DFT results

Compound & Symmetry & System & Theory & Remark & Result & measured \\
\hline
InGa$_6$P$_2$As$_5$ & Cm, no. 8 & neutral Va$_{\mathrm{As}}$ (site 4 of 5), supercell of 42 atoms & DFT (PBEsol) & - & calculated maximum gap around the Fermi energy 0.268 eV; calculated E$_{LUMO}$ − E$_{HOMO}$ 0.000 eV & - \\
Na$_2$NbVS$_4$ & P$\bar{6}$m2, no. 187 & neutral Va$_{\mathrm{S}}$ (3-fold site), supercell of 32 atoms & DFT (PBEsol) & doubtful: a label or description may not fit the structure that was computed & total magnetic moment per cell 2 μB; maximum local spin moment 0.767 μB & - \\
Y2IrRh & Fm-3m & Pd substituting for Ir, 1 in 8 & HSE06 hybrid DFT & - & ΔE$_{sub}$ -0.11 eV & - \\
Ti$_5$VAu$_2$ & P$\bar{4}$m2, no. 115 & neutral Va$_{\mathrm{Au}}$, 32-atom cell, chemical potentials of the pure elements & DFT (PBEsol) & - & ΔE$_f$ 4.51 eV & - \\
scotlandite (lead sulphite) & - & - & DFT (PBEsol) & - & formation energy from the elements -1.38 eV atom⁻¹ & PbSO3 (phase not stated): formation enthalpy = -669.9 kJ/mol, or -1.389 eV/atom (298 K) \\
Ag2AuGaF6 & C2/m & (010) surface, 4.3 Å film & HSE06 hybrid DFT & - & calculated min. direct gap 3.511 eV & - \\
InNiF$_6$(10$\bar{1}$0) surface & R$\bar{3}$, no. 148 & film 7.3 angstroms in thickness & r2SCAN meta-GGA & - & ionization energy 9.13 eV & - \\
NpAl$_2$ & Fd$\bar{3}$m, no. 227 & Zr$_{\mathrm{Np}}$, site fraction 1/8 & SOGGA & - & mean density of states in a window of roughly ±0.4 eV centred on E$_F$ 1.770 states/eV per atom; near-E$_F$ spin polarization 66.21 %; total magnetic moment per cell 29.37 μB; maximum local spin moment 3.812 μB & - \\
ScCu$_4$In$_3$O$_8$ & P2/m, no. 10 & neutral Sc$_{\mathrm{Cu}}$ (site 2 of 2), 32-atom cell, chemical potentials of the pure elements & DFT (PBEsol) & - & ΔE$_f$ -1.76 eV & - \\
HgMg2S2Se & P3m1 & - & DFT (PBEsol) & - & a-axis length 4.119 Å; unit-cell edge length c 10.05 Å; ρ$_{calc}$ 4.413 g cm⁻³; average nearest-neighbor distance ⟨d$_{NN}$⟩ 2.496 Å; average distance between S and its 4 nearest neighbours 2.482 Å & - \\
rock-salt cadmium(II) selenide & - & Nb$_{\mathrm{Cd}}$, site fraction 1/16 & DFT (PBEsol) & - & a-axis length 5.630 Å; mean dopant–neighbour distance over the 6 closest atoms 2.638 Å; change in average atomic volume 0.116 % & - \\
Au$_3$Ag$_8$(100) surface & C2/m, no. 12 & film 8.7 angstroms in thickness & r²SCAN+SOC & - & WF 4.24 eV & - \\
IrNi3B2 & C2/m & (001) surface, 12.0 Å film & r2SCAN meta-GGA & - & average nearest-neighbor distance ⟨d$_{NN}$⟩ 2.050 Å; z$_{max}$ − z$_{min}$ of the slab's atomic positions 10.54 Å; shortest interatomic contact 1.975 Å & - \\
Zr$_4$RhCu$_3$ & R$\bar{3}$m, no. 166 & neutral Cu$_{\mathrm{Zr}}$ (8-fold site), supercell of 32 atoms & DFT (PBEsol) & - & mean density of states in a window of roughly ±0.4 eV centred on E$_F$ 0.852 states/eV per atom & - \\
NiAu4Cu5 & P4/mmm & (101) surface, 11.0 Å film & r2SCAN meta-GGA & doubtful & mean density of states in a window of roughly ±0.2 eV centred on E$_F$ 0.500 states/eV per atom & - \\
Cu2ZnGeTe4 & I-42m & Nb substituting for Cu, 1 in 8 & r²SCAN+D3(BJ)-ATM & doubtful: the moment doesn't fit the electron count, so bands are partly filled on this k-mesh & total magnetic moment per cell 0.818 μB; maximum local spin moment 0.844 μB & - \\
Nb$_2$CoRh & C2/m, no. 12 & - & PBEsol+DMFT & - & largest lasting magnetic moment of any d shell in the paramagnetic regime 0.282 μB; highest instantaneous on-site magnetic moment of the d electrons 1.746 μB; m*/m$_{band}$ 1.274 & - \\
InGa$_2$Al$_3$P$_6$ & P3m1, no. 156 & neutral Va$_{\mathrm{In}}$, supercell of 48 atoms & r2SCAN meta-GGA & - & mean outward relaxation of the nearest neighbours around the defect -0.224 Å; largest displacement of a host atom 0.343 Å & - \\
FePt$_2$(110) surface & I4/mmm, no. 139 & film 9.6 angstroms in thickness & HSE06 hybrid DFT & - & total magnetic moment per atom 1.38 μ_B/atom & - \\
LaNi2BiAs & P4/nmm & (100) surface, 8.8 Å film & DFT (PBEsol) & doubtful: the cells may differ in a second way, such as a distortion that only some of them made, so their differences needn't come from the stated change & mean density of states in a window of roughly ±0.2 eV centred on E$_F$ 0.681 states/eV per atom & - \\
Ge$_2$O$_3$ & R$\bar{3}$, no. 148 & ultrathin sheet, 2 layers thick & mBEEF & - & electron band mass 1.43 mₑ & - \\
BaSrCrO$_4$(010) surface & P2$_1$/m, no. 11 & film 8.7 angstroms in thickness & HSE06 hybrid DFT & - & E$_{surf}$ 0.51 J/m² & - \\
Na$_2$CaSnBr$_6$ & R3, no. 146 & neutral H$_{\mathrm{i}}$, supercell of 30 atoms & HSE06 hybrid DFT & - & calculated maximum gap around the Fermi energy 2.578 eV; calculated E$_{LUMO}$ − E$_{HOMO}$ 1.379 eV; total magnetic moment per cell 1 μB; maximum local spin moment 0.303 μB & - \\
ScZrBi & I4/mmm, no. 139 & neutral Va$_{\mathrm{Bi}}$, 30-atom cell, chemical potentials of the pure elements & r2SCAN meta-GGA & - & ΔE$_f$ 3.98 eV & - \\